Calculated properties

With r2SCAN shifted to the HSE06 gap, we obtain for monoclinic ZnCaAs (#12) a RI (long-wavelength limit) of 3.74, an electronic contribution to the dielectric constant of 14.0, a n(589 nm) of 4.48, a long-wavelength birefringence of 0.405, a 589 nm birefringence of 0.357 and a direct optical absorption onset E_onset at 1 μm⁻¹ of 1.11 eV.

Calculations on BaSrS2 (R-3m) with r2SCAN+rVV10 shifted to the HSE06 gap yield a RI (long-wavelength limit) of 2.09, an electronic contribution to the dielectric constant of 4.38, a n(589 nm) of 2.18, a long-wavelength birefringence of 0.004, a 589 nm birefringence of 0.006 and an Abbe number (ν_d) of 16.

With r2SCAN+rVV10 shifted to the HSE06 gap, we obtain for monoclinic In3K2CsBr6 (#12) a RI (long-wavelength limit) of 2.05, an electronic contribution to the dielectric constant of 4.19, a n(589 nm) of 2.15, a long-wavelength birefringence of 0.051, a 589 nm birefringence of 0.054 and an Abbe number (ν_d) of 14.

Calculations on monoclinic GdNa9Si4S12 (#5) with r2SCAN shifted to the HSE06 gap yield a RI (long-wavelength limit) of 2.02, an electronic contribution to the dielectric constant of 4.09, a n(589 nm) of 2.08, a long-wavelength birefringence of 0.085, a 589 nm birefringence of 0.093 and an Abbe number (ν_d) of 24.

With r2SCAN+rVV10 shifted to the HSE06 gap, we obtain for tetragonal Cs3RbO8 (#121) a RI (long-wavelength limit) of 1.55, an electronic contribution to the dielectric constant of 2.39, a n(589 nm) of 1.59, a long-wavelength birefringence of 0.045, a 589 nm birefringence of 0.016 and a direct optical absorption onset E_onset at 1 μm⁻¹ of 2.56 eV.

With r2SCAN shifted to the HSE06 gap, we obtain for Na2CdCl4 (Pbam) a RI (long-wavelength limit) of 1.70, an electronic contribution to the dielectric constant of 2.90, a n(589 nm) of 1.73, a long-wavelength birefringence of 0.007, a 589 nm birefringence of 0.008 and an Abbe number (ν_d) of 40.

Calculations on trigonal PuMnSrO6 (#163) with r2SCAN shifted to the HSE06 gap yield a RI (long-wavelength limit) of 2.18, an electronic contribution to the dielectric constant of 4.74, a n(589 nm) of 2.29, a long-wavelength birefringence of 0.284, a 589 nm birefringence of 0.350 and a direct optical absorption onset E_onset at 1 μm⁻¹ of 2.65 eV.

Calculations on monoclinic PbSrK2O4 (#10) with r2SCAN shifted to the HSE06 gap yield a RI (long-wavelength limit) of 1.94, an electronic contribution to the dielectric constant of 3.78, a n(589 nm) of 2.04, a long-wavelength birefringence of 0.122, a 589 nm birefringence of 0.144 and a direct optical absorption onset E_onset at 1 μm⁻¹ of 2.66 eV.

Calculations on cubic MoF6 (Im-3m) with r2SCAN+rVV10 shifted to the HSE06 gap yield a RI (long-wavelength limit) of 1.56, an electronic contribution to the dielectric constant of 2.44, a n(589 nm) of 1.59, an Abbe number (ν_d) of 31, a direct optical absorption onset E_onset at 1 μm⁻¹ of 6.18 eV and a computed energy difference ΔE (absorption onset minus band gap) of 0.09 eV.

With r2SCAN shifted to the HSE06 gap, we obtain for monoclinic CdBaB2O5 (#5) a RI (long-wavelength limit) of 1.71, an electronic contribution to the dielectric constant of 2.92, a n(589 nm) of 1.73, a long-wavelength birefringence of 0.059, a 589 nm birefringence of 0.062 and an Abbe number (ν_d) of 51.

Calculations on Rb2Zn3PtF12 (R-3m) with r2SCAN shifted to the HSE06 gap yield a RI (long-wavelength limit) of 1.52, an electronic contribution to the dielectric constant of 2.30, a n(589 nm) of 1.53, a long-wavelength birefringence of 0.002, a 589 nm birefringence of 0.001 and an Abbe number (ν_d) of 44.

With r2SCAN+rVV10 shifted to the HSE06 gap, we obtain for tetragonal ThRb2Br2Cl4 (#139) a RI (long-wavelength limit) of 1.73, an electronic contribution to the dielectric constant of 2.99, a n(589 nm) of 1.76, a long-wavelength birefringence of 0.024, a 589 nm birefringence of 0.027 and an Abbe number (ν_d) of 37.

With r2SCAN+rVV10 shifted to the HSE06 gap, we obtain for tetragonal HfRb2I2Cl4 (#139) a RI (long-wavelength limit) of 1.86, an electronic contribution to the dielectric constant of 3.46, a n(589 nm) of 1.92, a long-wavelength birefringence of 0.085, a 589 nm birefringence of 0.106 and an Abbe number (ν_d) of 21.

Calculations on tetragonal Cs5IBr4 (#139) with r2SCAN shifted to the HSE06 gap+SOC yield a RI (long-wavelength limit) of 1.64, an electronic contribution to the dielectric constant of 2.68, a n(589 nm) of 1.67, a long-wavelength birefringence of 0.000, a 589 nm birefringence of 0.000 and an Abbe number (ν_d) of 33.

Calculations on monoclinic Y2TbLi3Se6 (#12) with r2SCAN shifted to the HSE06 gap yield a RI (long-wavelength limit) of 2.46, an electronic contribution to the dielectric constant of 6.04, a n(589 nm) of 2.63, a long-wavelength birefringence of 0.100, a 589 nm birefringence of 0.136 and a direct optical absorption onset E_onset at 1 μm⁻¹ of 3.51 eV.

Calculations on monoclinic BaHI2 (#12) with r2SCAN+rVV10 shifted to the HSE06 gap yield a RI (long-wavelength limit) of 1.86, an electronic contribution to the dielectric constant of 3.47, a n(589 nm) of 1.91, a long-wavelength birefringence of 0.056, a 589 nm birefringence of 0.062 and an Abbe number (ν_d) of 24.

With r2SCAN shifted to the HSE06 gap, we obtain for monoclinic MoCeSrN4 (#11) a RI (long-wavelength limit) of 2.62, an electronic contribution to the dielectric constant of 6.84, a n(589 nm) of 3.01, a long-wavelength birefringence of 0.357, a 589 nm birefringence of 0.624 and a direct optical absorption onset E_onset at 1 μm⁻¹ of 2.27 eV.

With r2SCAN+rVV10 shifted to the HSE06 gap, we obtain for C8H16Au2N8Pt (P-1) a RI (long-wavelength limit) of 1.89, an electronic contribution to the dielectric constant of 3.59, a n(589 nm) of 2.02, a long-wavelength birefringence of 0.315, a 589 nm birefringence of 0.560 and a direct optical absorption onset E_onset at 1 μm⁻¹ of 2.76 eV.

Calculations on trigonal Ta2YRb3O8 (#164) with r2SCAN shifted to the HSE06 gap yield a RI (long-wavelength limit) of 1.75, an electronic contribution to the dielectric constant of 3.06, a n(589 nm) of 1.77, a long-wavelength birefringence of 0.052, a 589 nm birefringence of 0.055 and an Abbe number (ν_d) of 45.

Calculations on Sr2HoCu2GaO7 (Ima2) with r2SCAN shifted to the HSE06 gap yield a RI (long-wavelength limit) of 2.10, an electronic contribution to the dielectric constant of 4.43, a n(589 nm) of 2.23, a long-wavelength birefringence of 0.314, a 589 nm birefringence of 0.438 and an Abbe number (ν_d) of 10.

Calculations on monoclinic MnKH2BP2O9 (#14) with r2SCAN+U shifted to the HSE06 gap yield a RI (long-wavelength limit) of 1.57, an electronic contribution to the dielectric constant of 2.46, a n(589 nm) of 1.58, a long-wavelength birefringence of 0.031, a 589 nm birefringence of 0.032 and an Abbe number (ν_d) of 79.

With r2SCAN+U shifted to the HSE06 gap, we obtain for triclinic Mn2O5P (#2) a RI (long-wavelength limit) of 1.99, an electronic contribution to the dielectric constant of 3.97, a n(589 nm) of 2.36, a long-wavelength birefringence of 0.505, a 589 nm birefringence of 1.252 and a direct optical absorption onset E_onset at 1 μm⁻¹ of 2.39 eV.

Calculations on Cs2ReI5Br (I4mm) with r2SCAN+rVV10 shifted to the HSE06 gap yield a RI (long-wavelength limit) of 2.18, an electronic contribution to the dielectric constant of 4.76, a n(589 nm) of 2.44, a long-wavelength birefringence of 0.070, a 589 nm birefringence of 0.123 and a direct optical absorption onset E_onset at 1 μm⁻¹ of 2.42 eV.

With r2SCAN+rVV10 shifted to the HSE06 gap, we obtain for orthorhombic AgLaSrTe2S (#63) a RI (long-wavelength limit) of 2.76, an electronic contribution to the dielectric constant of 7.61, a n(589 nm) of 3.18, a long-wavelength birefringence of 0.122, a 589 nm birefringence of 0.300 and a direct optical absorption onset E_onset at 1 μm⁻¹ of 2.17 eV.